Simulation summary

* BAs (F-43m) with C on 3.12% of the B sites (1.1×10²¹ cm⁻³), periodic array of neutral dopants, at the undoped r2SCAN lattice, no spin-orbit coupling: TASK on r2SCAN geometries (remark: not checked against measurements; its carriers are neither clearly free nor bound) energy of the lowest split conduction-band-edge level in the doped crystal relative to the undoped edge -0.208 eV, spectral weight of the lowest level of the split conduction band edge 57 %, E(2nd-lowest split CBM level, doped) − E_CBM(undoped) -0.034 eV, spectral weight of the second-lowest level of the split conduction band edge 32 %, dopant-induced energy shift of the third-lowest level arising from conduction-band-edge splitting 0.667 eV, spectral weight of the third-lowest component of the split conduction band edge 10 %
* zircon-type ZrSiO4, N interstitial, at the global minimum of its migration energy profile: HSE06 (remark: not checked against measurements) lowest eigenvalue of the elastic dipole tensor in charge state +3, with the Fermi level at the VBM (positive for lattice expansion) 2.3 eV, median eigenvalue of Pij for q = +3 and EF = Ev (positive = lattice expansion) 14.3 eV, largest principal value of the elastic dipole tensor in charge state +3 with the Fermi level at the VBM (positive for lattice expansion) 20.1 eV
* Si-doped MgZnO2 (Pmc2₁), 12.5% Si_Mg, 2.6×10²¹ cm⁻³, long-range-ordered alloy, regularly spaced neutral dopants, constrained to the pristine r2SCAN cell, no SO coupling: r2SCAN (remark: not checked against measurements) computed undoped host band gap 2.657 eV
* cadmium selenide (CdSe) (P63mc, no. 186), silver on a cadmium site at an I2-type (0001) stacking fault, in the q = -1 charge state: PBEsol on rescaled r2SCAN geometries (VASP) (remark: not checked against measurements; uncertain by about 0.01 eV from the potential step across the fault) dopant segregation energy at the site closest to the fault plane, taken from the side of the polar fault with the lower dopant energy, negative values meaning segregation is favored 0.010 eV, dopant segregation energy at the most favorable site near the fault, taken from the side of the polar fault with the lower dopant energy, negative values meaning segregation is favored -0.003 eV
* H_i near the a-Y2O3/a-SiO2 interface, 5.6 Å into the amorphous Y2O3 from interface 2, bonded to 1 O + 1 Y at charge +1, bonded to 4 Y at charge -2, Fermi level at the VBM of amorphous Y2O3, against H2 molecules: r2SCAN (remark: one site in one model; not checked against measurements) formation energy (q = +1) -1.98 eV
* CF2 on F/H-terminated AlN(10-10) (one F atop every surface Al, one H atop every surface N), intact molecule, surface coverage 1.08 nm^-2: r2SCAN+rVV10 (remark: at best metastable, as a reacted form is lower in r2SCAN+rVV10) closest nonbonded contact between adsorbate C and surface H 2.45 angstrom, largest C-F bond length change upon adsorption -0.009 angstrom
* Gd-doped polar orthorhombic Hf0.5Zr0.5O2 (Pca2₁) with Gd on 12.5% of cation sites and charge-compensating vacancies on 3.12% of O sites, in-plane cell vectors of the polar phase's (111) plane scaled by +2% biaxial strain, own orientation of lowest energy, one special quasi-random Hf14Zr14Gd4O62 cell: r2SCAN+rVV10 (remark: the best-oriented polar phase is strongly distorted) average AIM (Bader) charge of Gd 2.21 e, average AIM (Bader) charge of Hf 2.73 e, average AIM (Bader) charge of Zr 2.68 e, average AIM (Bader) charge of O -1.36 e
* SiH adsorbed on Rh(100): rev-vdW-DF2 (remark: this method missed its lab check) formation energy w.r.t. SiH4(g) + H2(g) -2.55 eV
* sinoite (disilicon dinitride oxide), N-N pair (N_O–N_O), q = +1, S = 1/2, approximate Cs symmetry: PBEsol on HSE06 geometries sum of N atomic spin populations 0.94 electrons, sum of O atomic spin populations 0.02 electrons, sum of Si atomic spin populations 0.04 electrons
* clean GaSb(110) slab, etch step (*Br)(*SbH)GaBr2 → the surface without it + GaBr3(g) (GaBr3 leaving; once the site has reacted with 3 HBr), A = 1.58 nm² per surface cell: RPBE//r2SCAN+rVV10 (remark: not checked against measurements; no saddle was found) activation energy Ea 0.34 eV
* surface reaction AlH(CH3)2(ads) → Al(CH3)2(ads) + H(ads) on Al/Ni-terminated NiAl(110) initially covered with 7.5 Cl adatoms per nm², lateral cell area: 0.94 nm²: harmonic transition-state theory on RPBE//rev-vdW-DF2 (remark: the layer rearranges into a higher form than its reference, and a lower one may exist; the saddle has no imaginary mode on a rigid slab; the saddle is mainly another motion than the bond's breaking) log10 kf(200 °C) in s⁻¹ 11.4, log10 kf(300 °C) in s⁻¹ 11.7, log10 kf(400 °C) in s⁻¹ 11.8, 300 °C reverse rate constant per site at unit coverages, log10(k/s⁻¹) 9.6
* H2O adsorbed on Ru(0001) precovered with 1.9 (Cp) per nm², 1.59 nm² cell: rev-vdW-DF2 Bader net charge Q_ads -0.02 e, Δφ on adsorption -0.05 eV, highest harmonic wavenumber of the adsorbate 3500 cm⁻¹